Within r2SCAN+rVV10, Tl2Hg3Te4 (space group C2/c) is found to have a shear modulus of 13 GPa and a Young's modulus of 32 GPa.

Within r2SCAN+rVV10, the (10-13) surface of In1 Si1 Te3 (space group P-31m, No. 162) is found to have an E_surf of 0.24 J m-2.